First-principles data

| Crystal | Symmetry | Theory | Remark | Formation energy [eV/atom] | experimental value |
|---|---|---|---|---|---|
| hexagonal TiAuAl | P-6m2, #187 | OFR2 | doubtful: it includes the strain energy of another functional's geometry | -0.48 | - |
| rhombohedral Mg<sub>2</sub>SeI<sub>2</sub> | R-3m, #166 | MACE-MPA-0+D3(BJ) (machine-learned potential) | - | -1.35 | - |
| monazite-type SrSeO<sub>4</sub> | - | HSE06 hybrid DFT | - | -1.74 | formation enthalpy -1143 kJ/mol (298 K) |
| trigonal V<sub>2</sub>W<sub>5</sub>C<sub>2</sub>N<sub>5</sub> | P3m1, #156 | HSE06 hybrid DFT | - | -0.45 | - |